Computed values

At the rSCAN level, the (001) surface of LiF [Fm-3m] (16.0 Å film) shows an electron affinity χ of 0.44 eV. In the lab, LiF (Fm-3m) shows an electron affinity of 1 eV (nanostructure, 15 nm nanocrystalline film on Si(001), not epitaxial, (e). At the RPBE level, the (010) surface of SnSiO4 [Cmmm] (6.5 Å film) shows an electron affinity χ of 5.74 eV. At the DFT (LDA) level, a two-dimensional (2D) nanosheet of Cd2HgCl6 [C2/m, monoclinic] (1L) shows an electron affinity χ of 4.83 eV. According to DFT-HSE06, a slab cut parallel to the (10-10) plane of cadmium selenide (film thickness ~11 Å) has an electron affinity χ of 4.13 eV. According to DFT-PBEsol, the neutral V_{Pt} defect in a sheet of platinum disulfide (biaxial strain ε_∥ = +2%, cell size 36 atoms) has an electron affinity χ of 5.00 eV. At the DFT-HSE06 level, the (110) facet of zirconium nitride fluoride [F-43m, cubic] (3.6 Å thick film) shows an electron affinity χ of 1.67 eV. According to r2SCAN+D3(BJ), a two-dimensional (2D) nanosheet of 2H-WSSe [P6_3mc, hexagonal] (2 monolayers) (remark: doubtful) has an electron affinity χ of 4.76 eV. According to DFT (LDA), the (110) facet of zincblende Si0.5Ge0.5 (21.8-Å-thick slab passivated with hydrogen) has an electron affinity χ of 3.84 eV. At the HSE06@PBE level, the (11-20) facet of NaBiTe2 [R-3m, rhombohedral] (4.5 Å thick film) shows an electron affinity χ of 3.06 eV. According to DFT-PBE, the (11-20) surface of CdZnTe2 [R3m] (9.0 Å film) has an electron affinity χ of 3.78 eV. According to DFT-PBE, the (11-20) facet of GaAl2AsSb2 [P3m1, trigonal] (8.6 Å thick film) has an electron affinity χ of 4.03 eV. At the revPBE+D3 level, a two-dimensional (2D) nanosheet of antimony telluride [R-3m, rhombohedral] (1L) shows an electron affinity χ of 4.12 eV. At the DFT-HSE06 level, the (0001) facet of beta-silicon nitride (4.4 Å thick film) shows an electron affinity χ of 4.24 eV. In experiments on Si3N4 (amorphous), the electron affinity is 2.1 eV. According to HSEsol, the (11-20) surface of SrGeTeS6 [P312] (12.7 Å film) (remark: doubtful: the cells may differ in a second way, such as a distortion that only some of them made, so their differences needn't come from the stated change) has an electron affinity χ of 4.58 eV. According to PW91, the (100) facet of zirconia [P4_2/nmc, tetragonal] (10.8 Å thick film) has an electron affinity χ of 2.30 eV. When ZrO2 (phase not stated) is measured, the electron affinity is 2.4 eV. According to SCAN, the (110) facet of rocksalt strontium sulfide (16.9 Å thick film) has an electron affinity χ of 1.80 eV. At the vdW-DF2 level, a slab cut parallel to the (001) plane of ordered Mg0.5Zn0.5O (film thickness ~9 Å, {100}-oriented with respect to the parent cubic axes, Ca in place of the outermost Zn) shows an electron affinity χ of 0.93 eV. At the DFT-PBE level, the (10-10) surface of wurtzite InN [P63mc] (12.3 Å film) shows an electron affinity χ of 4.87 eV. As measured, InN (P63mc) has an electron affinity of 5.8 eV (approximate). According to DFT-PBEsol, the (11-20) facet of IGZO [R3m, rhombohedral] (6.6 Å thick film) has an electron affinity χ of 4.79 eV. According to r2SCAN+D3(BJ), a two-dimensional (2D) nanosheet of MnBi2Te4 [R-3m, rhombohedral] (1L) has an electron affinity χ of 3.96 eV. According to PW91, the (001) surface of TiO2(B) [C2/m] (18.8 Å film) has an electron affinity χ of 4.23 eV. In the lab, TiO2 (rutile, P42/mnm) shows an electron affinity of 4 eV (single crystal, derived from Au barrier height, assuming effective mass 9 m0, Au Schottky barrier). At the LAK level, the (100) facet of rutile germanium dioxide [P4_2/mnm, tetragonal] (8.9 Å thick film) shows an electron affinity χ of 5.78 eV. According to HSE06@PBE, a (110) film of CdTe (about 9 Å thick, with S for the outermost Te) has an electron affinity χ of 4.26 eV. At the DFT-PBE level, the (100) facet of ordered Ga0.4Al0.6P0.6As0.4 [Imm2, orthorhombic] (7.9 Å thick film) shows an electron affinity χ of 4.12 eV. According to LAK, the (010) facet of marcasite-type osmium diphosphide (5.9 Å thick film) has an electron affinity χ of 4.81 eV. At the DFT-PBEsol level, a two-dimensional (2D) nanosheet of ordered Hf0.25Zr0.5Ti0.25S2 shows an electron affinity χ of 5.55 eV. According to HSE06@PBE, the (100) facet of ordered AlSe0.5S0.5 [Pmn2_1, orthorhombic] (3.7 Å thick film) has an electron affinity χ of 3.09 eV. According to DFT-PBE, the (100) facet of InGa2N3 [Cmc2_1, orthorhombic] (5.0 Å thick film) has an electron affinity χ of 4.82 eV. At the revPBE+D3(BJ) level, the (11-20) facet of AlBAs2 [R3m, rhombohedral] (7.4 Å thick film) shows an electron affinity χ of 4.29 eV. According to HSE03, a sheet of Ga2TeS (remark: doubtful) has an electron affinity χ of 4.39 eV. According to DFT-r2SCAN, the (111) facet of cubic silver oxide [Pn-3m, cubic] (8.1 Å thick film) has an electron affinity χ of 4.44 eV. At the DFT (LDA) level, a sheet of BiInSe3 [R3m] (2 layers) (remark: doubtful) shows an electron affinity χ of 4.82 eV.